{"formula": "Zr2N2Te", "sg": "P-3m1", "case": "Ta substituting for Zr, 1 in 12", "xc": "r²SCAN", "average DOS within approximately ±0.4 eV of the Fermi level [states/eV per atom]": 0.126}
{"formula": "HfTaNb2C4", "sg": "R3m", "case": "B substituting for C (next to 3 Hf and 3 Nb), 1 in 16", "xc": "r²SCAN", "cell length a [Å]": 3.196, "lattice parameter c [Å]": 31.36, "average distance from the dopant site to its 6 nearest neighbors [Å]": 2.291, "relative change in volume per atom [%]": 0.581}
{"formula": "(001)-oriented Cu6Au5Pt surface", "sg": "Immm", "case": "slab thickness = 5.9 Å", "xc": "r²SCAN", "vacuum work function [eV]": 4.9}
{"formula": "Ta3As", "sg": "I-4", "xc": "GAM", "remark": "doubtful: it includes the strain energy of another functional's geometry", "ΔE_f [eV atom⁻¹]": -0.3}
{"formula": "Nb2Ta", "sg": "Cmmm", "xc": "r2SCAN+SOC", "average DOS within approximately ±0.4 eV of the Fermi level [states/eV per atom]": 1.339}
{"formula": "(101)-oriented Co2RhSc3 surface", "sg": "P4/mmm", "case": "slab thickness = 11.8 Å", "xc": "r²SCAN", "magnetic moment per atom [Bohr magnetons per atom]": 0.2}
{"formula": "(110)-oriented Sn2In3Ni5 surface", "sg": "Cmcm", "case": "slab thickness = 7.9 Å", "xc": "GGA-PBEsol", "calculated energy gap [eV]": 0.0}
{"formula": "NbO2", "sg": "P21/c", "xc": "vdW-DF-cx", "remark": "doubtful: it includes the strain energy of another functional's geometry", "ΔE_f [eV atom⁻¹]": -2.7, "measured": "NbO2 (I41/a): formation enthalpy = -795.91 kJ/mol (298 K)"}
{"formula": "Ni2Ge", "sg": "P63/mmc", "case": "Sb substituting for Ge, 1 in 12", "xc": "BEEF-vdW", "average DOS within approximately ±0.4 eV of the Fermi level [states/eV per atom]": 0.617}
{"formula": "ordered AlP0.125As0.625Sb0.25", "sg": "Cm", "case": "neutral missing antimony atom (site 1 of 2), 48-atom supercell, elemental reference states", "xc": "HSE", "formation energy E_f [eV]": 3.0}
{"formula": "chalcopyrite ZnSnAs2", "sg": "I-42d", "case": "Ge substituting for As, 1 in 16", "xc": "HSE", "calculated largest gap near E_F [eV]": 0.453, "calculated energy separation between the highest filled and lowest empty states [eV]": 0.000, "measured": "undoped ZnSnAs2 (I-42d): band gap = 0.7 eV"}
{"formula": "Ga2SbBi", "sg": "P-4m2", "case": "neutral missing bismuth atom, 32-atom supercell", "xc": "SOGGA", "remark": "doubtful", "net μ_spin per cell [μB]": 0.014, "maximum local spin moment [μB]": 0.001}
{"formula": "Ga2PdRhLa", "sg": "P4/nmm", "xc": "GGA-PBEsol", "average volume per atom [A^3/atom]": 19}
{"formula": "(001)-oriented Nb2TaGe6 surface", "sg": "C222", "case": "slab thickness = 13.5 Å", "xc": "BEEF-vdW", "vacuum work function [eV]": 4.4}
{"formula": "InSn2SbTe5", "sg": "Cmc21", "case": "2D form, 2 ML", "xc": "vdW-DF-C09", "electron band mass [m_0]": 0.21}
{"formula": "InMoO4", "sg": "C2/c", "xc": "r²SCAN", "average DOS within approximately ±0.4 eV of the Fermi level [states/eV per atom]": 0.417}
{"formula": "Cu4La2CaSi4", "sg": "Immm", "case": "neutral missing lanthanum atom, 33-atom supercell", "xc": "HSE", "average DOS within approximately ±0.4 eV of the Fermi level [states/eV per atom]": 0.357}
{"formula": "RhMoZrHf", "sg": "P4mm", "case": "rhodium-site silver, 1/8 substitution", "xc": "optB88-vdW", "remark": "doubtful: it includes the strain energy of another functional's geometry", "substitutional energy [eV]": 1.6}
{"formula": "Ti3CrC4", "sg": "R-3m", "xc": "r2SCAN+rVV10", "average DOS within approximately ±0.4 eV of the Fermi level [states/eV per atom]": 0.315, "spin polarisation near the Fermi level [%]": 50.54, "maximum local spin moment [μB]": 1.835}
{"formula": "(110)-oriented Mn2CrSi surface", "sg": "Fm-3m", "case": "slab thickness = 9.8 Å", "xc": "r²SCAN", "remark": "doubtful", "vacuum work function [eV]": 4.9}
{"formula": "AgFeKF6", "sg": "C2", "xc": "HSE", "calculated energy gap [eV]": 3.0}
{"formula": "Ti6SiC2", "sg": "P-6", "xc": "revTPSS", "average DOS within approximately ±0.4 eV of the Fermi level [states/eV per atom]": 0.630}
{"formula": "Al3CoRu2", "sg": "I4/mmm", "xc": "r²SCAN", "average DOS within approximately ±0.4 eV of the Fermi level [states/eV per atom]": 0.635}
{"formula": "AlGaInSb3", "sg": "P3m1", "case": "indium-site lead (site 1 of 2), 1/6 substitution", "xc": "r²SCAN", "remark": "doubtful", "substitutional energy [eV]": 1.1}